Calculated properties

F2 adsorbed on amorphous SiO2 with 4.1 Si-CH3 per nm², coverage 0.69 per nm², intact by ωB97M-V//r2SCAN+rVV10 (remark: not checked against measurements; one small patch, and a learned potential made the glass; at best metastable, as a reacted form is lower in r2SCAN+rVV10) → E_ads (negative for stable adsorption) -0.14 eV